Simulation summary

crystal & case & functional & remark & log₁₀(k/s⁻¹) at 200 °C & log₁₀(k/s⁻¹) at 300 °C & log₁₀(k/s⁻¹) at 400 °C \\
\hline
inward migration of O at the Si-terminated t-MoSi$_{2}$(112) surface & 1.2 O atoms/nm², from the lowest-energy site within 2.15 Å below the surface to the lowest-energy site at a depth of 2.15–4.3 Å & BEEF-vdW + harmonic transition-state theory on rescaled rev-vdW-DF2 geometries and vibrations & not checked against measurements & -0.7 & 1.7 & 3.3 \\